Computed values

gas-phase ligand exchange WO2Cl2 + (CH3)3CNH2 → WO2((CH3)3CNH)Cl + HCl | ωB97X-D3(BJ) | W-N distance (new bond, first product) 1.92 Å | first-product Mayer bond order for the newly created W–N bond 1.20 | Hirshfeld charge of W in the first product 0.77 e | distance between the newly bonded H and Cl atoms in the second product 1.28 Å | Mayer bond order between the newly bonded H and Cl atoms in the second product 0.99